Computed values

Within DD-PBE0, F on O's site in amorphous Ga-Zn oxide (Ga:Zn = 1:2) (at an O site originally bonded to Zn at 1.95 Å, Zn at 1.97 Å, Zn at 2.00 Å, Zn at 2.02 Å) (remark: a learned potential made the glass; not checked against measurements; one site in one model) is found to have a reaction energy of filling the O vacancy (negative if favourable) (from ½F2, charge 0 when empty and +1 when filled, Fermi level at the conduction band minimum) of -4.08 eV and a reaction energy of filling the O vacancy (negative if favourable) (from ½F2, charge +2 when empty and +1 when filled, Fermi level at the conduction band minimum) of -5.53 eV.

Within r²SCAN, N_O in amorphous In-Ga oxide (In:Ga = 1:2) (at an O site originally bonded to Ga at 1.79 Å, Ga at 1.83 Å) (remark: a learned potential made the glass; not checked against measurements, and a related check on crystals missed; one site in one model) is found to have a reaction energy of filling the O vacancy (negative if favourable) (from ½N2, charge 0 when empty and -1 when filled, Fermi level at the conduction band minimum) of 0.83 eV and a reaction energy of filling the O vacancy (negative if favourable) (from ½N2, charge +2 when empty and -1 when filled, Fermi level at the conduction band minimum) of -1.15 eV.

Within HSE06 (relaxed in HSE06), the N_O defect in a-In-Ga-Zn-O with a cation ratio of In:Ga:Zn = 2:1:1 (O site, d(In–O) = 2.02, 2.06, 2.12 Å in the defect-free cell) (remark: a learned potential made the glass; not checked against measurements, and a related check on crystals missed; one site in one model) is found to have a reaction energy of filling the O vacancy (negative if favourable) (from ½N2, charge 0 when empty and -1 when filled, Fermi level at the conduction band minimum) of 1.65 eV and a reaction energy of filling the O vacancy (negative if favourable) (from ½N2, charge +2 when empty and -1 when filled, Fermi level at the conduction band minimum) of 1.07 eV.

Within DD-PBE0, nitrogen substituting for oxygen in amorphous InGaZnO₄ with a low density of 4.75 g/cm³ (original O-site coordination: 1 Ga + 2 In at 1.82, 2.07 and 2.17 Å, respectively) (remark: a learned potential made the glass; not checked against measurements, and a related check on crystals missed; one site in one model) is found to have a reaction energy of filling the O vacancy (negative if favourable) (from ½N2, charge 0 when empty and -1 when filled, Fermi level at the conduction band minimum) of 0.29 eV and a reaction energy of filling the O vacancy (negative if favourable) (from ½N2, charge +2 when empty and -1 when filled, Fermi level at the conduction band minimum) of -3.03 eV.

F on O's site in amorphous In-Ga-Zn oxide (In:Ga:Zn = 3:2:1) (at an O site originally bonded to Ga at 1.97 Å, In at 2.12 Å, In at 2.19 Å, In at 2.22 Å) was studied in HSE (remark: a learned potential made the glass; not checked against measurements; one site in one model), where its reaction energy of filling the O vacancy (negative if favourable) (from ½F2, charge 0 when empty and +1 when filled, Fermi level at the conduction band minimum) equals -4.78 eV and its reaction energy of filling the O vacancy (negative if favourable) (from ½F2, charge +2 when empty and +1 when filled, Fermi level at the conduction band minimum) equals -4.63 eV.

Within HSE, the N_O defect in a-In-Ga-Zn-O with a cation ratio of In:Ga:Zn = 2:3:1 (O site whose first coordination shell was Ga, Ga, Zn and In at 1.88, 2.02, 2.12 and 2.22 Å, respectively) (remark: a learned potential made the glass; not checked against measurements, and a related check on crystals missed; one site in one model) is found to have a reaction energy of filling the O vacancy (negative if favourable) (from ½N2, charge 0 when empty and -1 when filled, Fermi level at the conduction band minimum) of -0.56 eV and a reaction energy of filling the O vacancy (negative if favourable) (from ½N2, charge +2 when empty and -1 when filled, Fermi level at the conduction band minimum) of -0.11 eV.

the N_O defect in a-In-Ga-Zn-O with a cation ratio of In:Ga:Zn = 4:1:1 (at an O site with original In–O bond lengths of 2.12, 2.15, 2.17 and 2.20 Å) was studied in HISS (remark: a learned potential made the glass; not checked against measurements, and a related check on crystals missed; one site in one model), where its reaction energy of filling the O vacancy (negative if favourable) (from ½N2, charge 0 when empty and -1 when filled, Fermi level at the conduction band minimum) equals -0.47 eV and its reaction energy of filling the O vacancy (negative if favourable) (from ½N2, charge +2 when empty and -1 when filled, Fermi level at the conduction band minimum) equals 0.55 eV.

Cl_O in amorphous In-Ga oxide (In:Ga = 3:1) (at an O site with original In–O bond lengths of 2.15, 2.16, 2.17 and 2.21 Å) was studied in HSE (remark: a learned potential made the glass; not checked against measurements; one site in one model), where its reaction energy of filling the O vacancy (negative if favourable) (from ½Cl2, charge 0 when empty and +1 when filled, Fermi level at the conduction band minimum) equals -1.41 eV and its reaction energy of filling the O vacancy (negative if favourable) (from ½Cl2, charge +2 when empty and +1 when filled, Fermi level at the conduction band minimum) equals -1.36 eV.

the N_O defect in a-In-Ga-Zn-O with a cation ratio of In:Ga:Zn = 1:4:1 (O site originally coordinated by Ga (1.91 Å), Zn (1.92 Å) and In (2.44 Å)) was studied in r²SCAN (remark: a learned potential made the glass; not checked against measurements, and a related check on crystals missed; one site in one model), where its reaction energy of filling the O vacancy (negative if favourable) (from ½N2, charge 0 when empty and -1 when filled, Fermi level at the conduction band minimum) equals -0.29 eV and its reaction energy of filling the O vacancy (negative if favourable) (from ½N2, charge +2 when empty and -1 when filled, Fermi level at the conduction band minimum) equals 0.35 eV.

Within DD-PBE0, F on O's site in amorphous In-Ga oxide (In:Ga = 1:1) (at an O site originally bonded to Ga at 1.82 Å, In at 2.03 Å, Ga at 2.11 Å) (remark: a learned potential made the glass; not checked against measurements; one site in one model) is found to have a reaction energy of filling the O vacancy (negative if favourable) (from ½F2, charge 0 when empty and +1 when filled, Fermi level at the conduction band minimum) of -3.31 eV and a reaction energy of filling the O vacancy (negative if favourable) (from ½F2, charge +2 when empty and +1 when filled, Fermi level at the conduction band minimum) of -5.81 eV.

the N_O defect in a-In-Ga-Zn-O with a cation ratio of In:Ga:Zn = 3:1:2 (O site, d(In–O) = 2.03, 2.05, 2.08 Å in the defect-free cell) was studied in DD-PBE0 (remark: a learned potential made the glass; not checked against measurements, and a related check on crystals missed; one site in one model), where its reaction energy of filling the O vacancy (negative if favourable) (from ½N2, charge 0 when empty and -1 when filled, Fermi level at the conduction band minimum) equals 0.79 eV and its reaction energy of filling the O vacancy (negative if favourable) (from ½N2, charge +2 when empty and -1 when filled, Fermi level at the conduction band minimum) equals -0.91 eV.

the Cl_O defect in a-In-Ga-Zn-O with a cation ratio of In:Ga:Zn = 10:1:1 (O site with Zn–O = 1.97 Å, In–O = 2.13, 2.21 Å and Ga–O = 2.15 Å before defect formation) was studied in HSE06 (relaxed in HSE06) (remark: a learned potential made the glass; not checked against measurements; one site in one model), where its reaction energy of filling the O vacancy (negative if favourable) (from ½Cl2, charge +2 when empty and +1 when filled, Fermi level at the conduction band minimum) equals -1.35 eV.

F on O's site in amorphous In-Zn oxide (In:Zn = 1:2) (at an O site originally bonded to Zn at 1.92 Å, Zn at 1.99 Å, Zn at 2.08 Å, In at 2.10 Å) was studied in HSE (remark: a learned potential made the glass; not checked against measurements; one site in one model; a lower form of another sort isn't counted), where its reaction energy of filling the O vacancy (negative if favourable) (from ½F2, charge 0 when empty and +1 when filled, Fermi level at the conduction band minimum) equals -3.63 eV and its reaction energy of filling the O vacancy (negative if favourable) (from ½F2, charge +2 when empty and +1 when filled, Fermi level at the conduction band minimum) equals -3.31 eV.

F on O's site in amorphous Ga-Zn oxide (Ga:Zn = 1:1) (at an O site originally bonded to Ga at 1.89 Å, Zn at 1.94 Å, Zn at 1.97 Å, Zn at 2.05 Å) was studied in HSE06 (relaxed in HSE06) (remark: a learned potential made the glass; not checked against measurements; one site in one model; includes a lasting rearrangement of the glass), where its reaction energy of filling the O vacancy (negative if favourable) (from ½F2, charge 0 when empty and +1 when filled, Fermi level at the conduction band minimum) equals -3.53 eV and its reaction energy of filling the O vacancy (negative if favourable) (from ½F2, charge +2 when empty and +1 when filled, Fermi level at the conduction band minimum) equals -5.44 eV.

Within HSE06 (relaxed in HSE06), F_O in a-In₂O₃ (O site, d(In–O) = 2.09, 2.14, 2.17 Å in the defect-free cell) (remark: a learned potential made the glass; not checked against measurements; one site in one model) is found to have a reaction energy of filling the O vacancy (negative if favourable) (from ½F2, charge +2 when empty and +1 when filled, Fermi level at the conduction band minimum) of -3.16 eV.

N_O in amorphous Ga-Zn oxide (Ga:Zn = 2:1) (O site, d(Ga–O) = 1.84, 1.86, 1.89 Å in the defect-free cell) was studied in DD-PBE0 (remark: a learned potential made the glass; not checked against measurements, and a related check on crystals missed; one site in one model), where its reaction energy of filling the O vacancy (negative if favourable) (from ½N2, charge 0 when empty and -1 when filled, Fermi level at the conduction band minimum) equals -1.71 eV and its reaction energy of filling the O vacancy (negative if favourable) (from ½N2, charge +2 when empty and -1 when filled, Fermi level at the conduction band minimum) equals -3.97 eV.